Computed values

Compound & Space group & System & Method & Remark & Result \\
\hline
tetragonal palladium(II) selenide & P4$_{2}$/m & Zr incorporated on the Pd sublattice (site 2 of 3), 1/16 substitution & DFT-PBEsol & - & density of states within about 0.4 eV of the Fermi level 0.254 states/eV per atom \\
tetragonal Sr$_{2}$Au$_{4}$Al$_{3}$Ge & P-4m2 & Si incorporated on the Ge sublattice, 1/4 substitution & DFT-PBEsol & - & density of states within about 0.4 eV of the Fermi level 0.413 states/eV per atom \\
monoclinic SnZrNb$_{2}$S$_{8}$ & P2/m & neutral interstitial Nb, 24 atoms per supercell & GFN1-xTB (tight binding) & doubtful: it relaxed to a cell whose proportions differ from the given one's by over 8% & density of states within about 0.4 eV of the Fermi level 0.891 states/eV per atom \\
B11 TiAu & P4/nmm & Sc substituting for Au, 1 in 16 & TM & - & density of states within about 0.4 eV of the Fermi level 0.724 states/eV per atom \\
Ba$_{2}$FeWO$_{6}$ double perovskite & Fm-3m & Cu incorporated on the Fe sublattice, 1/4 substitution & DFT-r2SCAN & doubtful: the run may have ended in a false, metastable or unconverged electronic or spin state & density of states within about 0.4 eV of the Fermi level 0.230 states/eV per atom; spin polarisation near the Fermi level -91.82 % \\
monoclinic Zr$_{3}$Pt$_{4}$Si$_{4}$ & C2/m & Bi incorporated on the Si sublattice (next to 6 Pt and 3 Zr), 1/12 substitution & AM05 & - & density of states within about 0.4 eV of the Fermi level 0.394 states/eV per atom \\
trigonal Ti$_{2}$TaAlC$_{2}$ & P-3m1 & - & BEEF-vdW & - & density of states within about 0.4 eV of the Fermi level 0.346 states/eV per atom \\
Au6AgSn & P-6m2 & neutral Au vacancy (site 2 of 2), 24-atom cell & DFT-r2SCAN & doubtful & density of states within about 0.4 eV of the Fermi level 0.272 states/eV per atom \\
monoclinic Ba$_{2}$InTe$_{4}$ & P2$_{1}$/m & - & DFT-PBEsol & doubtful: the k-points may have missed a band edge, or a crossing of bands & density of states within about 0.4 eV of the Fermi level 0.026 states/eV per atom \\
monoclinic MgScZn$_{3}$ & P2$_{1}$/m & neutral interstitial Sc, 40 atoms per supercell & DFT-r2SCAN & - & density of states within about 0.4 eV of the Fermi level 0.479 states/eV per atom \\
trigonal Co$_{2}$AlSi$_{2}$ & P-3m1 & - & TM & - & density of states within about 0.4 eV of the Fermi level 0.338 states/eV per atom \\
hexagonal SrRh$_{6}$GeAs$_{3}$ & P-6m2 & Sn incorporated on the As sublattice, 1/9 substitution & DFT-r2SCAN & - & density of states within about 0.4 eV of the Fermi level 0.442 states/eV per atom \\